KBaHfWO6 in F-43m, cubic by DFT (r2SCAN) -> bulk modulus 190 GPa
Mg8Mo16O31N in P1, triclinic by r2SCAN+U -> bulk modulus 158 GPa
Ca10CoCr9O40 in I-4m2, tetragonal by r2SCAN+U -> bulk modulus 79 GPa
RhHfF7 in P21/c by DFT (r2SCAN) -> bulk modulus 78 GPa
Mn2FeOs2Ir in Pmma, orthorhombic by DFT (r2SCAN) -> bulk modulus 220 GPa
Pd2Ga2Al in P-3m1, trigonal by DFT (r2SCAN) -> bulk modulus 133 GPa
TiTa2AlB4 in P63/mmc, hexagonal by DFT (r2SCAN) -> bulk modulus 232 GPa
SrIr2O6 in P-31m by DFT (r2SCAN) -> bulk modulus 105 GPa
Mn3MoN4 in I-42m, tetragonal by DFT (r2SCAN) -> bulk modulus 127 GPa
Hf2TiO6 in P21/c, monoclinic by DFT (r2SCAN) -> bulk modulus 150 GPa
La3SbTe3 in R3c by DFT (PBEsol) -> bulk modulus 59 GPa
Y17Zr20N40 in R3m, rhombohedral by DFT (r2SCAN) -> bulk modulus 192 GPa